Crystal  Space group  Case  experiment  Functional  Result
Mg14 N9 O12 Ti7  P-3m1, no. 164  -  -  r2SCAN meta-GGA  mass density 4.16 g cm⁻³; energy relative to competing phases 6 meV/atom; cohesive energy 5.65 eV per atom; DOS(EF) 0.14 per eV per atom
Y7ZrW4N16  R-3m  -  -  r2SCAN meta-GGA  mass density 7.07 g cm⁻³; energy relative to competing phases 217 meV/atom; cohesive energy 6.38 eV per atom; DOS(EF) 0.05 per eV per atom
Ag1 Al1 Be1 Mg1 Te4  I-4, no. 82  -  -  r2SCAN+rVV10  mass density 4.90 g cm⁻³; energy relative to competing phases 16 meV/atom; cohesive energy 3.38 eV per atom
Cs1 Hg1 Sm1 Te3  Cmcm, no. 63  -  -  r2SCAN+rVV10  mass density 6.39 g cm⁻³; energy relative to competing phases -31 meV/atom
Nb3 O8 V3  Cm, no. 8  -  -  r2SCAN+U  mass density 5.94 g cm⁻³; energy relative to competing phases 122 meV/atom
Cu6 Mn1 Pd1  Fm-3m, no. 225  -  -  r2SCAN meta-GGA  mass density 9.09 g cm⁻³; energy relative to competing phases 99 meV/atom; cohesive energy 3.87 eV per atom; DOS(EF) 0.37 per eV per atom
Cd1 Mg6 Nb2  P4/nmm, no. 129  treated as non-magnetic  -  r2SCAN+rVV10  mass density 3.88 g cm⁻³; cohesive energy 2.81 eV per atom; DOS(EF) 0.571 per eV per atom
As2 Be3 Si1 Te2  I-42d, no. 122  -  -  r2SCAN+rVV10  mass density 4.67 g cm⁻³; energy relative to competing phases 20 meV/atom; cohesive energy 3.81 eV per atom
Ba3 Nb1 O6  P1, no. 1  -  -  r2SCAN meta-GGA  mass density 5.70 g cm⁻³; energy relative to competing phases 93 meV/atom; cohesive energy 5.82 eV per atom
Ni2In2O7  Fd-3m  -  -  r2SCAN+U  mass density 6.90 g cm⁻³; energy relative to competing phases 44 meV/atom
As2 Hf3 P1 Ru3  P-62m, no. 189  -  -  r2SCAN meta-GGA  mass density 12.05 g cm⁻³; energy relative to competing phases -1 meV/atom; cohesive energy 6.22 eV per atom; DOS(EF) 0.62 per eV per atom
Ni1 Sn2  Fm-3m, no. 225  -  -  r2SCAN meta-GGA  mass density 8.15 g cm⁻³; energy relative to competing phases 11 meV/atom; cohesive energy 3.82 eV per atom; DOS(EF) 0.37 per eV per atom
sodium metaaluminate (NaAlO2)  P21/c, no. 14  -  NaAlO2 (Pna21): density = 2.69 g/cm³  DFT (PBEsol)  mass density 2.75 g cm⁻³; energy relative to competing phases 20 meV/atom
Mo1 N4 Si2  P63/mmc, no. 194  -  -  r2SCAN+rVV10  mass density 4.85 g cm⁻³; energy relative to competing phases -59 meV/atom; cohesive energy 6.14 eV per atom
Ru4 Sc3 Sn1  R3, no. 146  -  -  r2SCAN meta-GGA  mass density 8.13 g cm⁻³; energy relative to competing phases 289 meV/atom; cohesive energy 5.35 eV per atom; DOS(EF) 0.76 per eV per atom
Cd4 Ge1 Na12 Sr4 Te12  I23, no. 197  -  -  r2SCAN meta-GGA  mass density 4.28 g cm⁻³; energy relative to competing phases 118 meV/atom; cohesive energy 2.75 eV per atom